* Mg$_2$SnS$_4$ in I$\bar{4}$2m, no. 121: HSE06 calculated minimum vertical band gap 3.692 eV, G$_H$ 14.19 GPa, Hill Young's modulus E$_H$ 36.86 GPa, C$_{11}$ 40.54 GPa, C$_{12}$ 20.77 GPa, C$_{13}$ 28.17 GPa; vs experimental value: Mg2SnS4 (orthorhombic, Pnma): band gap 2.05 eV (approximate)
* RuIn$_3$ in P4$_2$/mnm, no. 136: r2SCAN calculated minimum vertical band gap 0.768 eV
* Rb$_4$BeAsP in R3m, no. 160: r2SCANh calculated minimum vertical band gap 1.752 eV
* 6H-silicon carbide in P6$_3$mc, no. 186, +3.6% shear, axes [11$\bar{2}$0] and [1$\bar{1}$00]: HSE06 calculated minimum vertical band gap 4.036 eV, m$_h$* (harmonic average over directions) 0.622 m0, strain energy E$_s$ 8.561 meV per atom, shear stress σ$_s$ 7.419 GPa; vs experimental value: SiC (6H, P63mc): hole mass 1 m_e (p-type, Hall measurements); unstrained SiC (cubic, F-43m): smallest direct gap 6.0 eV (300 K)
* SrCa$_2$WN$_4$ in Pmn2$_1$, no. 31: r2SCANh calculated minimum vertical band gap 3.692 eV, median optical transition energy 7.236 eV
* NaScRuH6 in F-43m: PBEsol+U+SOC calculated minimum vertical band gap 2.452 eV
* NaBeAs in P6$_3$/mmc, no. 194, +2% equibiaxial strain in (10$\bar{1}$0), other strain components zero: HSE06 calculated minimum vertical band gap 1.978 eV
* AgBC$_4$N$_4$ (silver tetracyanoborate) in P$\bar{4}$3m, no. 215, under 1.5 GPa pressure: TASK calculated minimum vertical band gap 4.949 eV
* CsH$_5$P$_2$O$_8$ in P$\bar{1}$, no. 2, +1.5% (100) biaxial strain: PBEsol calculated minimum vertical band gap 5.480 eV
* Al$_2$TiO$_5$ (aluminum titanate) in Pnnm, no. 58, under 10 GPa pressure: HSE06 calculated minimum vertical band gap 5.647 eV
* Hf3ZrO8 in P-4m2: optB88-vdW calculated minimum vertical band gap 4.217 eV
* C28H26Pb2 in P-1: HSE06+D3 calculated minimum vertical band gap 1.487 eV